LuVO₃ perovskite, under an applied pressure of 5 GPa
functional: r2SCAN meta-GGA
magnetization M: 0.4 Bohr magnetons per atom

Co₂Ni₇ (P-31m)
functional: r2SCAN meta-GGA
magnetization M: 1.0 Bohr magnetons per atom